DFT results

According to PBEsol, Pb2O3 [Cmcm] (+2% uniaxial strain along [100]) has an electron effective mass of 0.50 electron masses.